Relaxed structures from a DFT study of the Sb vacancy at the Al core of the 30° Shockley partial in AlSb (F-43m)

They can include metastable forms and reference structures, such as a clean host or a free molecule. Learned potentials proposed many of the starting structures, and made any amorphous part.

The defect in the dipole's cell (Al288Sb287, net moment 1 μB), relaxed in r2SCAN:
575
Lattice="23.3494 -21.4254 1.0394 22.1577 21.4254 -0.9375 0 0 17.4789" pbc="T T T"
Sb 13.603 10.264 -0.405
Al 31.305 11.115 -0.315
Al 16.125 11.208 -0.308
Sb 16.123 13.909 -0.337
Sb 18.73 6.708 -0.212
Al 21.261 7.585 -0.166
Al 28.842 7.555 -0.193
Sb 28.793 10.227 -0.227
Sb 21.22 10.261 -0.204
Al 23.749 11.136 -0.187
Sb 23.739 13.812 -0.172
Al 26.261 14.691 -0.191
Al 18.673 14.76 -0.213
Sb 18.71 17.442 -0.157
Sb 23.891 3.12 -0.055
Al 18.808 4.034 -0.124
Al 26.41 3.998 -0.059
Sb 26.324 6.672 -0.148
Sb 26.28 17.367 -0.124
Al 21.269 18.304 -0.097
Sb 14.119 -0.477 0.141
Sb 21.519 -0.429 0.084
Al 24.042 0.448 0.088
Al 16.578 0.471 0.06
Sb 26.744 -3.997 0.247
Al 21.652 -3.101 0.199
Sb 29.21 -0.433 0.166
Al 14.135 -3.159 0.299
Al 29.275 -3.108 0.308
Al 31.77 0.431 0.266
Sb 31.878 -7.584 0.432
Al 11.677 -6.861 0.497
Al 34.4 -6.642 0.529
Sb 11.704 -4.231 0.502
Sb 34.398 -3.968 0.464
Sb 9.134 -7.648 0.641
Al 36.82 -2.728 0.742
Al 6.63 -3.156 0.758
Sb 6.681 -0.46 0.914
Al 36.33 -0.11 1.022
Al 4.23 0.487 1.013
Sb 44.817 -0.439 1.105
Al 42.303 0.472 1.129
Sb 4.606 3.142 1.3
Al 7.175 4.011 1.385
Sb 7.235 6.69 1.491
Al 37.527 4.236 1.616
Sb 37.619 6.867 1.662
Al 9.786 7.55 1.702
Sb 35.251 2.906 1.818
Sb 12.443 3.082 1.826
Al 12.335 11.181 1.758
Sb 14.912 6.697 1.868
Al 17.441 7.608 1.949
Al 32.606 7.611 1.869
Sb 17.408 10.294 1.891
Sb 32.574 10.273 1.864
Sb 10.426 -0.663 1.989
Al 14.973 4.019 1.959
Sb 22.532 6.689 2.031
Sb 30.109 6.677 1.987
Al 25.058 7.564 2.033
Sb 25.011 10.239 1.998
Al 27.533 11.114 1.966
Al 19.946 11.166 1.968
Sb 19.944 13.846 1.972
Sb 27.512 13.787 1.98
Al 22.48 14.717 2.014
Sb 20.089 3.135 2.087
Sb 27.682 3.109 2.132
Al 22.616 4.015 2.115
Al 30.192 3.998 2.064
Sb 22.522 17.394 2.08
Al 25.054 18.286 2.082
Al 22.931 -17.372 2.335
Sb 17.747 -0.43 2.305
Sb 25.332 -0.443 2.282
Al 27.852 0.436 2.288
Al 12.815 0.455 2.256
Al 20.26 0.467 2.268
Sb 20.42 -18.279 2.371
Sb 22.996 -14.695 2.431
Al 25.522 -13.811 2.445
Sb 22.93 -3.991 2.394
Al 17.877 -3.103 2.411
Al 25.455 -3.114 2.412
Sb 33.28 -0.356 2.393
Al 17.986 -13.75 2.498
Sb 17.982 -11.086 2.531
Sb 25.544 -11.132 2.483
Al 28.075 -10.251 2.534
Al 20.498 -10.211 2.482
Sb 28.068 -7.572 2.513
Sb 20.47 -7.542 2.469
Al 22.991 -6.663 2.458
Sb 15.374 -4.013 2.5
Sb 30.57 -4.001 2.515
Al 15.415 -6.687 2.55
Al 30.601 -6.678 2.594
Al 10.388 -3.279 2.613
Al 33.077 -3.01 2.574
Sb 33.158 -11.18 2.691
Al 12.931 -10.27 2.68
Sb 12.915 -7.608 2.71
Sb 35.693 -7.552 2.734
Al 7.871 -6.769 2.841
Sb 38.216 -3.888 2.846
Al 38.211 -6.589 2.874
Sb 7.875 -4.1 2.893
Al 38.345 0.666 2.864
Al 8.143 0.457 2.99
Al 40.779 -3.059 3.059
Sb 3.045 -0.455 3.199
Sb 40.878 -0.364 3.227
Al 0.55 0.472 3.23
Sb 8.498 3.081 3.555
Sb 38.802 3.217 3.698
Al 11.077 3.914 3.943
Al 33.948 4.004 3.907
Sb 11.073 6.618 3.917
Al 36.353 7.65 3.872
Sb 33.874 6.688 4.009
Al 13.608 7.563 4.029
Sb 13.604 10.257 3.964
Sb 16.134 13.88 4.032
Sb 28.799 10.236 4.146
Al 31.315 11.126 4.068
Al 16.132 11.186 4.062
Al 18.676 14.75 4.15
Sb 16.264 3.128 4.187
Sb 31.462 3.084 4.237
Al 18.799 4.027 4.248
Sb 18.722 6.705 4.153
Sb 26.33 6.678 4.223
Al 21.256 7.585 4.202
Al 28.848 7.562 4.172
Sb 21.217 10.264 4.159
Al 23.749 11.14 4.181
Sb 23.745 13.819 4.193
Al 26.273 14.7 4.177
Sb 18.717 17.434 4.196
Sb 26.316 17.381 4.242
Sb 23.897 3.124 4.315
Al 26.415 4.003 4.304
Al 21.263 18.306 4.268
Al 31.661 0.396 4.369
Sb 24.168 -18.281 4.51
Al 26.703 -17.382 4.533
Sb 29.125 -0.458 4.492
Sb 21.556 -0.431 4.45
Al 16.418 0.465 4.456
Al 24.068 0.453 4.454
Al 19.155 -17.346 4.553
Sb 26.778 -14.705 4.632
Al 21.737 -13.791 4.621
Sb 19.148 -3.997 4.594
Sb 26.73 -4.011 4.618
Al 21.66 -3.104 4.569
Sb 13.884 -0.457 4.565
Sb 19.22 -14.674 4.659
Al 29.317 -13.824 4.705
Sb 21.75 -11.116 4.662
Sb 29.351 -11.142 4.73
Al 16.712 -10.232 4.73
Al 24.275 -10.236 4.664
Sb 16.691 -7.564 4.721
Sb 24.255 -7.561 4.651
Al 19.203 -6.669 4.657
Al 26.784 -6.686 4.683
Al 14.092 -3.127 4.675
Al 29.261 -3.128 4.661
Sb 14.201 -11.126 4.841
Sb 31.899 -7.566 4.799
Sb 34.442 -3.934 4.79
Al 31.89 -10.258 4.851
Al 11.617 -6.687 4.879
Al 34.431 -6.629 4.894
Sb 11.582 -3.989 4.888
Sb 9.127 -7.627 5.02
Al 6.691 -3.164 5.123
Al 37.011 -3.083 5.09
Sb 6.947 -0.478 5.228
Sb 37.327 -0.388 5.225
Al 4.412 0.454 5.347
Sb 44.732 -0.433 5.46
Al 42.219 0.491 5.452
Sb 4.633 3.125 5.662
Al 7.191 4.001 5.735
Sb 7.244 6.683 5.848
Al 37.626 4.118 5.934
Al 35.078 0.685 5.987
Sb 37.621 6.776 6.025
Al 9.791 7.547 6.064
Al 12.335 11.172 6.127
Sb 12.403 3.054 6.22
Sb 35.113 3.284 6.211
Sb 14.9 6.675 6.242
Al 32.627 7.54 6.23
Sb 32.584 10.22 6.227
Al 14.951 3.992 6.339
Al 17.435 7.589 6.32
Sb 17.409 10.273 6.262
Al 27.529 11.109 6.338
Al 19.945 11.158 6.336
Sb 19.947 13.84 6.337
Al 30.197 3.991 6.41
Sb 22.532 6.691 6.399
Sb 30.113 6.665 6.353
Al 25.059 7.563 6.403
Sb 25.006 10.238 6.368
Sb 27.503 13.782 6.356
Al 22.481 14.718 6.379
Sb 22.525 17.398 6.44
Al 25.057 18.293 6.438
Sb 20.094 3.139 6.454
Sb 27.686 3.104 6.498
Al 22.62 4.017 6.484
Sb 17.772 -0.436 6.611
Al 20.277 0.468 6.608
Sb 20.375 -18.274 6.718
Al 22.901 -17.376 6.696
Sb 32.843 -0.472 6.699
Sb 25.331 -0.446 6.664
Al 27.852 0.435 6.661
Sb 22.982 -14.7 6.796
Al 25.509 -13.809 6.814
Sb 20.462 -7.554 6.845
Al 22.984 -6.672 6.83
Sb 15.374 -4.023 6.843
Sb 22.924 -3.997 6.769
Al 17.876 -3.109 6.767
Al 25.447 -3.119 6.782
Al 12.666 0.436 6.808
Al 17.977 -13.779 6.863
Sb 17.973 -11.11 6.905
Sb 25.539 -11.132 6.851
Al 28.073 -10.254 6.905
Al 20.49 -10.227 6.854
Sb 28.066 -7.575 6.881
Al 15.417 -6.697 6.907
Sb 30.574 -4.011 6.878
Al 33.126 -3.137 6.948
Al 12.926 -10.279 7.025
Sb 12.914 -7.618 7.011
Al 30.602 -6.691 6.962
Sb 33.159 -11.184 7.058
Sb 35.696 -7.56 7.109
Al 7.861 -6.778 7.227
Al 10.36 -3.277 7.191
Al 38.236 -6.672 7.269
Sb 7.85 -4.113 7.304
Sb 38.28 -3.986 7.297
Al 40.835 -3.11 7.446
Sb 3.062 -0.445 7.49
Al 0.551 0.472 7.542
Al 7.986 0.482 7.543
Al 38.531 0.535 7.551
Sb 41.016 -0.427 7.654
Sb 10.361 -0.658 7.802
Sb 8.459 3.109 7.945
Sb 38.796 3.163 8.095
Al 36.371 7.625 8.244
Al 11.052 3.927 8.324
Sb 11.062 6.625 8.289
Sb 13.603 10.251 8.334
Sb 33.882 6.684 8.429
Al 13.602 7.559 8.399
Al 31.313 11.09 8.427
Al 16.139 11.154 8.441
Sb 16.153 13.838 8.428
Al 33.903 4.007 8.508
Sb 18.727 6.713 8.528
Al 28.849 7.543 8.546
Sb 28.795 10.216 8.514
Sb 21.214 10.266 8.533
Al 18.692 14.725 8.531
Al 26.254 14.693 8.548
Sb 16.285 3.128 8.555
Sb 31.417 3.118 8.638
Al 18.809 4.037 8.617
Sb 26.329 6.668 8.593
Al 21.259 7.589 8.573
Al 23.744 11.139 8.552
Sb 23.729 13.817 8.567
Sb 18.745 17.406 8.594
Sb 26.269 17.371 8.616
Al 21.289 18.3 8.648
Sb 23.898 3.118 8.686
Al 26.421 3.994 8.679
Sb 21.527 -0.43 8.829
Al 24.054 0.447 8.835
Al 16.577 0.471 8.802
Sb 24.159 -18.283 8.863
Al 19.151 -17.37 8.928
Al 26.7 -17.389 8.886
Al 21.648 -3.103 8.94
Sb 14.117 -0.478 8.882
Sb 29.125 -0.463 8.876
Al 31.624 0.467 8.889
Sb 19.212 -14.695 9.03
Sb 26.776 -14.712 8.99
Al 21.73 -13.804 8.992
Sb 21.747 -11.128 9.032
Al 24.271 -10.243 9.034
Sb 24.254 -7.567 9.019
Al 19.19 -6.669 9.028
Sb 19.132 -3.994 8.965
Sb 26.731 -4.013 8.981
Al 14.133 -3.16 9.041
Al 29.263 -3.137 9.032
Al 29.319 -13.839 9.068
Sb 29.349 -11.154 9.098
Al 16.703 -10.238 9.1
Sb 16.675 -7.565 9.093
Al 26.782 -6.689 9.051
Sb 14.188 -11.13 9.206
Al 31.889 -10.267 9.221
Sb 31.898 -7.574 9.17
Al 11.674 -6.863 9.245
Sb 11.7 -4.232 9.246
Sb 34.458 -3.936 9.198
Al 34.432 -6.639 9.27
Sb 9.136 -7.668 9.382
Al 6.621 -3.154 9.498
Al 37.044 -3.097 9.497
Sb 6.665 -0.459 9.651
Sb 37.335 -0.43 9.727
Al 4.208 0.485 9.749
Sb 44.826 -0.441 9.839
Al 42.318 0.474 9.871
Sb 4.597 3.139 10.037
Al 7.168 4.006 10.122
Sb 7.23 6.685 10.23
Al 37.614 4.071 10.361
Sb 37.629 6.736 10.398
Al 9.782 7.541 10.441
Al 12.331 11.162 10.497
Sb 12.441 3.081 10.566
Sb 14.911 6.693 10.61
Al 32.624 7.564 10.631
Sb 32.583 10.236 10.606
Sb 10.418 -0.661 10.727
Sb 35.161 3.11 10.695
Al 14.971 4.016 10.7
Sb 30.115 6.669 10.737
Al 17.442 7.601 10.698
Sb 25.009 10.237 10.735
Sb 17.41 10.283 10.655
Al 27.532 11.11 10.703
Al 19.947 11.16 10.716
Sb 19.945 13.841 10.732
Sb 27.509 13.784 10.716
Sb 20.093 3.136 10.827
Al 30.189 3.995 10.845
Sb 22.533 6.689 10.769
Al 25.06 7.562 10.773
Al 22.479 14.718 10.762
Sb 22.518 17.396 10.838
Al 25.05 18.288 10.829
Sb 27.685 3.101 10.883
Al 22.622 4.014 10.856
Sb 17.75 -0.432 11.045
Sb 25.352 -0.445 11.035
Al 12.809 0.454 10.995
Al 20.264 0.467 11.011
Sb 20.387 -18.28 11.094
Al 22.911 -17.382 11.065
Sb 22.929 -3.997 11.132
Sb 32.869 -0.465 11.108
Al 27.879 0.433 11.064
Sb 22.984 -14.705 11.165
Al 17.977 -13.792 11.235
Al 25.512 -13.82 11.181
Sb 25.535 -11.142 11.22
Al 20.489 -10.232 11.22
Sb 20.464 -7.558 11.208
Sb 28.055 -7.585 11.249
Al 22.985 -6.672 11.196
Sb 15.373 -4.018 11.24
Sb 30.542 -4.028 11.247
Al 17.876 -3.106 11.151
Al 25.455 -3.119 11.152
Al 35.336 0.471 11.242
Sb 17.972 -11.121 11.269
Al 28.067 -10.263 11.272
Al 15.413 -6.694 11.29
Al 30.589 -6.706 11.33
Al 33.072 -3.133 11.329
Sb 33.153 -11.19 11.433
Al 12.935 -10.289 11.427
Al 10.382 -3.275 11.351
Sb 12.915 -7.623 11.452
Sb 35.69 -7.572 11.484
Al 7.867 -6.772 11.574
Sb 7.87 -4.102 11.629
Al 38.238 -6.704 11.651
Sb 38.287 -4.031 11.68
Al 8.133 0.458 11.725
Al 40.841 -3.136 11.836
Sb 3.031 -0.453 11.945
Al 0.53 0.468 11.989
Al 38.646 0.47 11.999
Sb 41.109 -0.463 12.065
Sb 8.494 3.081 12.293
Sb 38.842 3.129 12.499
Al 36.385 7.596 12.618
Al 11.074 3.912 12.682
Sb 11.07 6.616 12.657
Sb 13.601 10.253 12.708
Sb 33.885 6.694 12.81
Al 13.606 7.559 12.77
Al 31.314 11.124 12.796
Al 16.129 11.179 12.831
Sb 16.13 13.871 12.839
Sb 16.264 3.128 12.926
Al 33.938 4.021 12.893
Sb 18.723 6.702 12.9
Al 21.257 7.583 12.943
Al 28.849 7.558 12.923
Sb 28.799 10.233 12.883
Sb 21.219 10.261 12.905
Al 23.749 11.138 12.921
Sb 23.747 13.818 12.936
Al 18.675 14.735 12.919
Al 26.273 14.7 12.916
Sb 31.455 3.099 13.036
Al 18.8 4.025 12.989
Sb 26.332 6.674 12.963
Sb 18.712 17.416 13.008
Sb 26.317 17.381 12.983
Al 21.258 18.301 13.036
Sb 23.903 3.121 13.057
Al 26.422 3.999 13.06
Sb 24.152 -18.283 13.245
Sb 21.566 -0.432 13.191
Al 16.416 0.464 13.194
Al 24.082 0.451 13.205
Al 19.169 -17.36 13.309
Al 26.691 -17.388 13.27
Sb 19.15 -4 13.332
Al 21.663 -3.106 13.309
Sb 13.882 -0.457 13.302
Sb 29.173 -0.45 13.285
Al 31.709 0.44 13.343
Sb 19.222 -14.686 13.403
Sb 26.769 -14.712 13.369
Al 21.739 -13.798 13.362
Al 29.308 -13.835 13.444
Sb 21.749 -11.122 13.402
Al 24.273 -10.238 13.402
Sb 24.255 -7.561 13.389
Al 19.204 -6.673 13.395
Al 26.785 -6.683 13.423
Sb 26.735 -4.006 13.355
Al 14.091 -3.127 13.412
Al 29.268 -3.126 13.417
Sb 29.337 -11.156 13.47
Al 16.715 -10.243 13.467
Sb 16.692 -7.572 13.458
Sb 31.868 -7.595 13.541
Sb 36.648 -0.374 13.542
Sb 14.214 -11.168 13.573
Al 31.875 -10.279 13.593
Al 11.615 -6.685 13.612
Al 34.393 -6.675 13.64
Sb 11.58 -3.987 13.622
Sb 34.365 -3.996 13.561
Sb 9.126 -7.629 13.75
Al 36.885 -3.052 13.733
Al 6.691 -3.163 13.861
Sb 6.947 -0.476 13.966
Al 4.412 0.455 14.088
Sb 44.753 -0.439 14.257
Al 42.257 0.507 14.316
Sb 4.63 3.126 14.398
Al 7.189 4.001 14.473
Sb 7.243 6.683 14.588
Al 37.634 4.081 14.744
Sb 37.65 6.75 14.782
Al 9.79 7.549 14.804
Al 12.335 11.183 14.867
Sb 12.403 3.055 14.958
Sb 14.899 6.676 14.984
Al 32.614 7.584 14.993
Sb 17.411 10.273 15.02
Sb 32.578 10.253 14.966
Sb 35.185 3.165 15.088
Al 14.95 3.993 15.078
Sb 22.533 6.689 15.138
Sb 30.113 6.668 15.104
Al 17.434 7.589 15.067
Al 25.058 7.563 15.141
Sb 25.009 10.237 15.105
Al 27.53 11.111 15.074
Al 19.947 11.155 15.084
Sb 19.951 13.835 15.098
Sb 27.506 13.783 15.092
Al 22.485 14.713 15.125
Sb 20.094 3.136 15.193
Al 22.619 4.015 15.222
Al 30.207 3.991 15.224
Sb 22.533 17.392 15.194
Al 25.063 18.291 15.183
Sb 17.77 -0.437 15.346
Al 20.275 0.466 15.343
Sb 27.694 3.105 15.256
Al 22.917 -17.369 15.446
Sb 25.354 -0.44 15.415
Al 27.884 0.436 15.449
Sb 20.393 -18.253 15.484
Sb 22.989 -14.692 15.54
Sb 22.932 -3.992 15.507
Al 17.877 -3.108 15.504
Al 25.457 -3.114 15.526
Al 12.667 0.437 15.547
Al 17.99 -13.773 15.608
Al 25.514 -13.804 15.554
Sb 17.979 -11.104 15.645
Sb 25.54 -11.127 15.591
Al 20.496 -10.221 15.593
Al 28.073 -10.249 15.645
Sb 28.066 -7.568 15.622
Sb 20.468 -7.549 15.583
Al 15.419 -6.694 15.641
Al 22.99 -6.666 15.57
Sb 15.375 -4.021 15.578
Sb 30.57 -3.993 15.625
Sb 33.087 -0.392 15.567
Al 12.929 -10.276 15.745
Sb 12.916 -7.615 15.737
Al 30.6 -6.677 15.705
Al 33.105 -3.076 15.732
Sb 33.159 -11.182 15.8
Sb 35.685 -7.549 15.852
Al 10.363 -3.274 15.927
Al 35.652 0.613 15.879
Al 7.863 -6.775 15.959
Al 38.183 -6.529 16.005
Sb 7.854 -4.111 16.038
Sb 38.138 -3.798 16.047
Al 40.742 -3.056 16.203
Sb 3.084 -0.448 16.242
Al 0.581 0.471 16.311
Al 7.991 0.485 16.281
Sb 40.878 -0.37 16.446
Sb 10.364 -0.657 16.541
Sb 8.46 3.113 16.683
Sb 38.866 3.305 16.952
Sb 11.064 6.631 17.029
Al 36.363 7.67 16.964
Al 11.055 3.932 17.063
Al 13.604 7.569 17.139
Al 38.481 0.682 17.232
Sb 33.878 6.741 17.168
Sb 16.284 3.128 17.293
Al 33.981 4.075 17.291
Sb 31.493 3.105 17.398
Sb 24.172 -18.281 17.611
Al 26.708 -17.386 17.628
Al 19.214 -17.305 17.706
Sb 26.778 -14.71 17.731
Al 21.757 -13.772 17.737
Sb 19.135 -3.988 17.703
Sb 19.244 -14.642 17.781
Al 29.319 -13.839 17.808
Sb 29.344 -11.156 17.838
Sb 21.763 -11.102 17.774
Al 16.709 -10.221 17.836
Al 24.285 -10.225 17.775
Sb 16.679 -7.551 17.83
Sb 24.265 -7.551 17.76
Al 19.195 -6.661 17.765
Al 26.793 -6.672 17.795
Sb 14.19 -11.092 17.931
Al 31.88 -10.27 17.96
